N2 O1 Si2 (No. 36), Al_Si–B_Si pair, charge 0, spin 1, about C1 symmetry, nucleus: N with 1 B at 1.66 Å and 2 Si at 1.81 to 1.82 Å, 2.64 Å from the atom with the most spin by r2SCAN on HSE06 geometries → quadrupolar coupling constant CQ for nitrogen-14 3.20 MHz, Voronoi atomic spin population ρ 0.720 electrons
non-crystalline SiBCN with 8 atom % H (represented by Si28B24N54C8H10), reaction B-C + HBr → B-Br + H-C of one molecule with one B-C bond, scissile bond 1.72 Å, one site picked for a low-lying TS, B reaction center bound to 1 N and 2 C, departing C bound to 4 B at 87°, 109° and 119° from the scissile bond by r2SCAN+rVV10 (remark: the glass is a bond-switching model; this glass's gap and easiest reactions may be those of defects) → calculated electronic gap of the cell at k = 0 before the gas molecule enters 2.25 eV
layered hexagonal (held flat) ZnO with Na on 8.33% of the cation sites and In on 8.33% of the cation sites, stress-free, one quasi-random Zn40Na4In4O48 cell by PBEsol (remark: not checked against measurements) → ΔE relative to wurtzite 76.3 meV per formula unit
α-cristobalite SiO2(101) with 4.9 single silanols per nm², etch step (*O)3SiCl + HCl(g) + H2O(g) → (*O)2SiCl2 + *OH + H2O(g) (HCl breaking the Si-O back bond, with H2O as the proton's relay), 1.63 nm² cell by HSE06-D3(BJ)//r2SCAN+rVV10 with a CCSD(T) cluster correction (remark: r2SCAN+rVV10 missed its lab check on barriers; a higher saddle may lie on the way; a lower path may exist) → ETS (relative to separated reactants) 1.20 eV, reverse activation energy relative to the adsorbed products 0.48 eV
A-La2O3, Hf_La–Sr_La pair, charge +1, spin 1/2, about C1 symmetry, nucleus: Hf with 5 O at 2.01 to 2.12 Å, part of the defect, 3.1 Å from the atom with the most spin by r2SCAN on HSE06 geometries (remark: a lower, rearranged state exists; the isotropic part lacks core polarization) → isotropic hyperfine coupling constant of ¹⁷⁷Hf -11.9 MHz, ¹⁷⁷Hf anisotropic hyperfine parameter b (A∥ = a + 2b) -0.31 MHz
amorphous In-Ga-Zn-O (In:Ga:Zn = 4:1:1), O atom (bonded to 3 In and 1 Zn; 2.69 Å from the defect) at interstitial H (charge -1; as H on metal; nearest metals Zn at 1.6 Å, In at 1.9 Å, Ga at 2.8 Å, In at 2.9 Å and Ga at 3.0 Å) by r²SCAN (remark: such values missed their lab check; a learned potential made the glass; usually not the lowest form at this charge; includes a lasting rearrangement of the glass) → ¹⁷O QCC (C_Q) 3.70 MHz, asymmetry ηQ of the quadrupole coupling tensor 0.79
zinc-blende GaP (No. 216), Ru_Ga defect, charge -1, spin 1, about C3v symmetry, nucleus: Ga with 4 P at 2.37 to 2.38 Å, 3.73 Å from the atom with the most spin, mean of 3 alike by HSE06 (remark: the ground state is unsure) → Voronoi atomic spin population ρ 0.001 electrons, Ns↑ − Ns↓ in the atom's PAW sphere -0.002 electrons, site-projected net spin of p character (PAW sphere) -0.003 electrons, d-projected spin magnetization within the atom's PAW sphere 0.003 electrons
CH3OH(ads) → CH2OH(ads) + H(ads) on C54-TiSi2(131) (Si/Ti termination, a < b < c) by optB88-vdW//rev-vdW-DF2 (remark: not checked against measurements) → reaction energy with each species adsorbed separately 0.38 eV